- rearranged form of amorphous SiO2 with F, one impact of a neutral 25 eV Kr atom, incident along the normal, aimed at a point 0.1 Å from the highest Si atom, on a line that passes 0.89 Å from F 0.8 Å above the top and 0.10 Å from Si 0.4 Å below the top, slab at 0 K, at the moment of the greatest force on the projectile: r²SCAN molecular dynamics (remark: one trajectory, not a mean; a learned potential made the glass) force on the projectile 17.5 eV/Å, distance from the projectile to the nearest Si atom 1.89 Å, depth of the projectile (below the host's highest atom, negative above it) -1.05 Å